First-principles data

Calculations on NbW2Ga6 [C222] with r2SCAN yield a density of states within about 0.2 eV of the Fermi energy of 0.565 states/eV per atom.

Calculations on MgSe (magnesium selenide) [P63mc] (+1.2% [11-20]/[1-100] shear strain) with SCAN yield a m_e* of 0.21 m_e.

Calculations on ordered Cd0.5Hg0.5Cl0.75I1.25 [Pmm2] with PBE+D3(BJ) yield a cell parameter a of 4.309 Å, a unit cell dimension b of 4.388 Å, a length of lattice vector c of 22.40 Å, a crystal density of 5.359 g cm⁻³, a ⟨d_NN⟩ of 2.702 Å and a distance from cadmium to the closest atom in its first coordination shell of 2.519 Å.

Calculations on a two-dimensional structure of ordered AlSe0.5S0.5 with PBE+D3 yield a theoretical bandgap of 2.04 eV.

With PBE, we obtain for HfZrTiN3 [P3m1] (uniaxially strained by +0.5% along [0001]) a cell parameter a of 3.164 Å, a length of lattice vector c of 7.750 Å, a crystal density of 8.889 g cm⁻³, a ⟨d_NN⟩ of 2.213 Å, a distance from nitrogen to the closest atom in its first coordination shell of 2.162 Å and a longest N–neighbour distance in the first coordination sphere of 2.311 Å.

With rev-vdW-DF2, we obtain for Sc2Ge2S5 [P-3m1] a theoretical direct gap E_g,dir of 0.972 eV.

Calculations on GaInO3 [R-3] with PBEsol yield a crystal density of 6.916 g cm⁻³, a ⟨d_NN⟩ of 1.987 Å, a cell parameter a of 5.237 Å, a length of lattice vector c of 14.11 Å and an average distance from the In site to its 6 nearest neighbors of 2.192 Å.

Calculations on Co4HfTaGe4 [Cmmm] with r2SCAN yield a density of states within about 0.2 eV of the Fermi energy of 0.499 states/eV per atom.

With HSE06, we obtain for Zn5S3SeTe [Imm2] a theoretical bandgap of 2.12 eV.

With HSE06, we obtain for ordered InP0.25As0.75 [Fmm2] (remark: doubtful: it includes the strain energy of another functional's geometry) a ΔE vs. Pmm2 order of -0.719 meV atom⁻¹.

Calculations on Zn3In2O6 [R3m] with PBE (remark: doubtful: it includes the strain energy of another functional's geometry) yield an enthalpy of formation of -1.45 eV per atom.

With PBE, we obtain for ordered NiGe0.25Si0.75 [R3] (-2% biaxial strain parallel to (0001)) a density of states within about 0.2 eV of the Fermi energy of 0.406 states/eV per atom, a strain energy per atom of 7.605 meV atom⁻¹ and a mean in-plane stress σ_∥ (positive = tensile) of -4.994 GPa.

Calculations on InAlO3 [R3c] (uniaxially strained by +0.75% along [1-100]) with HSE06@PBE yield a theoretical bandgap of 4.00 eV.

With PBEsol, we obtain for LiNaO [P4/nmm] (-0.8% biaxial strain in the (001) plane) a lowest Γ-point phonon frequency excluding acoustic modes (imaginary reported as negative) of 179.2 cm⁻¹ and a ⟨ε_∞⟩ of 2.980.

With PBEsol, we obtain for Hf2ZrNbO8 [Pmm2] an enthalpy of formation of -3.31 eV per atom.

With r2SCAN, we obtain for Fe3C (triiron carbide) [Pnma] a magnetic moment of 1.60 μ_B/atom. Experimentally, it has a saturation moment per atom of 1.2 μB (cementite, 291 K, average per Fe atom at 18 C).